DFT results

| formula | system | functional | remark | isotropic ¹⁷O hyperfine coupling a [MHz] | axial ¹⁷O hyperfine coupling b (A∥ = a + 2b) [MHz] | quadrupole coupling eQVzz/h of ¹⁷O [MHz] | field-gradient asymmetry η | net spin on the atom (in its Voronoi cell) [electrons] | net s spin on the atom (in its PAW sphere) [electrons] |
|---|---|---|---|---|---|---|---|---|---|
| α-quartz silicon dioxide | S on the O site paired with a vacant O site, charge -1, spin 1/2, about C1 symmetry, nucleus: O with 2 Si at 1.60 to 1.69 Å, 1.69 Å from the atom with the most spin | HSE | a lower, rearranged state exists | -72.9 | -14.0 | -4.04 | 0.55 | 0.088 | 0.008 |